DFT results

At the rev-vdW-DF2 level, the CH<sub>3</sub>C(C)C(CH)(CH<sub>3</sub>)O/Ru(0001) adsorption system shows an adsorbate net charge from Bader charge analysis of -1.29 e, an adsorption-induced work function change at a coverage of one adsorbate per 1.02 nm² of -0.69 eV and a harmonic ν<sub>max</sub> of the adsorbate of 3025 1/cm.